Calculated properties

Calculations on Cd on Sn's site in rutile SnO2 (P42/mnm) (charge -1, spin 1/2, about C2h symmetry) with PBEsol on HSE06 geometries yield a spin population summed over all Cd atoms of 0.14 electrons, a spin population summed over all O atoms of 0.86 electrons and a spin population summed over all Sn atoms of 0.00 electrons.
With DD-PBE0 on HSE06 geometries, we obtain for an In–Cd defect pair (In_Ga–Cd_Ga) in wurtzite gallium mononitride (+1 charge state, S = 1, near-C1 symmetry) a spin population summed over all Cd atoms of 0.07 electrons, a spin population summed over all Ga atoms of -0.06 electrons, a spin population summed over all In atoms of 0.00 electrons and a spin population summed over all N atoms of 1.99 electrons.